AlBNP [P3m1], (11-20) surface, 6.3 Å film; HSE06 hybrid DFT; E_surf: 1.39 J m⁻²
Ga2 Pd1 Ru1 [Fm-3m], Co_Ru center, sublattice concentration 1/8; r2SCAN meta-GGA; D(E) averaged from about 0.4 eV below to about 0.4 eV above EF: 0.410 states/eV per atom; DOS spin polarization near EF: 1.20 %; maximum spin magnetic moment on a single atom: 1.530 μ_B
O5 Ta2 [Cmmm], Se_O center (site 3 of 3), sublattice concentration 1/30; r2SCAN+D3(BJ)-ATM; energy of substitution: 4.75 eV
Al6 Co1 Ni2 Ru3 [Amm2]; r2SCAN meta-GGA; a-axis length: 2.963 Å; b: 5.881 Å; c lattice constant: 17.21 Å